Calculated properties

| crystal | system | theory | remark | relaxation contribution to the Al 2p3/2 chemical shift with respect to the substrate peak [eV] |
|---|---|---|---|---|
| AlN(0001), with three F for every four top Al atoms | surface Al atom (bonded to 3 N, and to N of the adsorbate; 1.6 Å below the adsorbate-free surface's top heavy atom) beside intact adsorbed SiMe3(NMe2), coverage 1.00 per nm² | r2SCAN ΔSCF on r2SCAN+rVV10 geometries | its lab check passed, but had no case like this; the slab has an unscreened polarization field; a bond of the surface opens | 0.04 |